With DFT (PBE), we obtain for Pt2IrNiSi4 [Pm] a mean distance from the Ir site to its 10 nearest neighbours of 2.651 Å.
Calculations on Ir3Co5Si8 [Cm] with DFT (PBE) yield a mean distance from the Ir site to its 10 nearest neighbours of 2.611 Å.